{"compound": "monoclinic CoSb2", "space_group": "P21/c", "system": "+2.4% uniaxial strain along [100], other dimensions held", "method": "GGA-PBEsol", "electronic density of states near the Fermi level (within about 0.4 eV) [states/eV per atom]": 0.309, "ΔE vs. the undeformed cell [meV/atom]": 7.155, "uniaxial normal stress (compression negative) [GPa]": 4.881}
{"compound": "intermetallic ScTaNi2Ga2", "space_group": "Pmc21, orthorhombic", "method": "r2SCAN meta-GGA", "electronic density of states near the Fermi level (within about 0.4 eV) [states/eV per atom]": 0.665}
{"compound": "SnZr2WTe8", "space_group": "P3m1", "method": "optB88-vdW", "electronic density of states near the Fermi level (within about 0.4 eV) [states/eV per atom]": 0.555}
{"compound": "intermetallic Ti3W3Ru7", "space_group": "R3m, rhombohedral", "method": "BLYP", "electronic density of states near the Fermi level (within about 0.4 eV) [states/eV per atom]": 1.190}